Compound	Symmetry	Theory	Result
LiMnVF6	P321	r2SCAN+U	magnetization 0.34 T
orthorhombic TiMgYS$_{4}$	Imma, No. 74	r2SCAN	C44 34.6 GPa; C55 35.2 GPa; C66 18.6 GPa
monoclinic Ni$_{3}$ZrP$_{2}$	C2/m, No. 12	r2SCAN	volume-normalized absorption cross section of a small nanosphere in water (400–700 nm) 14 μm²/μm³; volume-normalized absorption cross section of a small nanosphere in water (700–1350 nm) 5.8 μm²/μm³
monoclinic Al$_{2}$Cu$_{4}$Ca$_{3}$	C2/m, No. 12	r2SCAN	average volume per atom 20.2 Å3/atom
monoclinic IrPt$_{2}$Te$_{6}$	C2/m, No. 12	r2SCAN+rVV10	unscreened Drude plasma energy 2.35 eV; lowest principal unscreened plasma frequency 1.76 eV; lowest bulk plasmon energy 18.73 eV; solar absorptance at zero transmittance 54 %; daylight transmittance of a 10 nm film 28 %; spectral width of the hyperbolic regime 0.00 eV
monoclinic CeKBr$_{5}$	C2/c, No. 15	HSE06	computed band gap 2.24 eV
Cd2OBrF	C2/m	r2SCAN	ΔE$_{hull}$ 66 meV/atom; atomisation energy per atom 2.95 eV per atom; ρ 6.13 g/cc
trigonal Mg$_{2}$Ba$_{3}$	P-3m1, No. 164	r2SCAN	average atomic basin volume of barium from Bader analysis 43.8 Å3; average atomic basin volume of magnesium from Bader analysis 58.1 Å3
SrCaZnSi3	Fmmm	r2SCAN	C44 37.2 GPa; C55 54.7 GPa; C66 42.8 GPa
triclinic C$_{17}$H$_{10}$FN$_{3}$O$_{2}$	P-1, No. 2	r2SCAN+rVV10	N 2p orbital occupancy per atom 3.1; band center ε_2p − E$_{VBM}$ of occupied N states -4.68 eV; F 2p orbital occupancy per atom 5.3; band center ε_2p − E$_{VBM}$ of occupied F states -6.18 eV
NbNi4Ag	F-43m	r2SCAN	NN Ni–Ni separation 2.36 Å; Nb–Ni nearest-neighbor distance 2.77 Å; Ni–Ag nearest-neighbor distance 2.77 Å
rhombohedral Sn$_{3}$WP$_{6}$O$_{24}$	R3, No. 146	r2SCAN	ΔE$_{hull}$ 5 meV/atom; atomisation energy per atom 5.37 eV per atom; ρ 3.93 g/cc; formation energy per atom including spin-orbit coupling -2.238 eV per atom
orthorhombic Au$_{4}$Ca$_{4}$Ba$_{3}$	Immm, No. 71	r2SCAN	unscreened Drude plasma energy 2.55 eV; lowest principal unscreened plasma frequency 2.38 eV; lowest bulk plasmon energy 3.51 eV; transparency window width above the plasmon energy 0.00 eV; plasmonic quality factor −ε$_{1}$/ε$_{2}$ at 633 nm 1.1; solar absorptance at zero transmittance 36 %
monoclinic TeO$_{2}$	C2, No. 5	r2SCAN	average atomic basin volume of tellurium from Bader analysis 18.1 Å3; average atomic basin volume of oxygen from Bader analysis 14.8 Å3
RbI2Br4	Fddd	r2SCAN+rVV10	total DOS at the Fermi energy calculated with SOC 0.55 per eV per atom
tetragonal Ni$_{2}$CaGeP	I4mm, No. 107	r2SCAN	average atomic basin volume of calcium from Bader analysis 12.6 Å3; average atomic basin volume of nickel from Bader analysis 13.2 Å3; average atomic basin volume of germanium from Bader analysis 18.4 Å3; average atomic basin volume of phosphorus from Bader analysis 18.7 Å3